First-principles data

## V3PO7 (R3m), spins up-up-down
DFT-PBEsol results
maximum atom-resolved spin moment: 1.718 Bohr magnetons
energy with respect to the calculation started from parallel spins: 59.10 meV per V atom

## Ga$_2$Cu$_3$Pt$_2$ (R3m, #160)
DFT-PBEsol results
average DOS within approximately ±0.2 eV of the Fermi level: 0.405 states/eV per atom